Computed values

## Ti3Pd2Al2 [R-3m], neutral Pd-on-Ti antisite (next to 6 Al, 4 Pd and 4 Ti), 28-atom cell, from the pure elements
HSE results
remark: doubtful: it includes the strain energy of another functional's geometry
E_f: -0.92 eV

## Ba2PtPd [P21/m], (100) surface, 17.1 Å film
WC results
remark: doubtful: it includes the strain energy of another functional's geometry
E_surf: 0.80 J/m²

## Heusler ScPd2Al [Fm-3m], (110) surface, 11.1 Å film
GGA-PBEsol results
E_vac − EF: 3.99 eV

## K2CdGeSe4 [I-42m], (100)-oriented surface, 4.0 Å thin film
HISS results
ionization potential: 6.37 eV

## Ba2CuN2 [I4/mmm], K substituting for Ba, 1 in 10
HSE results
energy of substitution: 2.48 eV

## delafossite PdCoO2 [R-3m]
WC results
DOS within ~0.4 eV of EF: 0.331 states/eV per atom

## stannite Cu2CdGeSe4 [I-42m], Na substituting for Cd, 1 in 4
MACE-MPA-0 (machine-learned potential) results
energy of substitution: -0.59 eV

## Sc4Mn4Si3Ge [Pm]
r²SCAN results
mean atomic volume: 17.0 Å^3/atom

## CsMg2Cd2As3 [Pmmm]
r²SCAN results
a: 4.475 angstrom
lattice parameter b: 4.509 angstrom
cell parameter along the c axis: 10.91 angstrom

## Pt2Ni6Ge3Si5 [Pm], neutral Si vacancy (site 4 of 5), 32-atom cell, from the pure elements
AM05 results
remark: doubtful: it includes the strain energy of another functional's geometry
E_f: 2.41 eV

## GeSi4 [I41/amd], Sn replacing Ge, 1-in-10 replacement
r²SCAN results
energy of substitution: 0.58 eV

## Mn10FeOs [P1]
SevenNet-l3i5 (machine-learned potential) results
mean atomic volume: 11.3 Å^3/atom

## hexagonal MnCoGe, Au replacing Mn, 1-in-12 replacement
GGA-PBEsol results
energy of substitution: 1.10 eV

## Cd4ZnSe2Te3 [Imm2]
MACE-MPA-0 (machine-learned potential) results
modulus of rigidity (Hill average): 13.96 GPa
VRH Young's modulus: 37.37 GPa
Poisson's ratio (Hill): 0.338
aggregate compressional wave velocity VP: 3.262 km s⁻¹
polycrystalline shear wave velocity: 1.612 km s⁻¹
elastic Debye temperature θD: 168.6 K

## TiMo2 [I4/mmm], (110)-oriented surface, 8.8 Å thin film
r²SCAN results
E_surf: 2.59 J/m²

## CrIr5 [Amm2], neutral Cr-on-Ir antisite (site 1 of 5), 36-atom cell, Cr-rich
r²SCAN results
E_f: -0.51 eV